Simulation summary

Task: estimate the r2SCAN+rVV10 result for GeOSe (space group P21/c).
Answer: elastic stiffness C46 0.1 GPa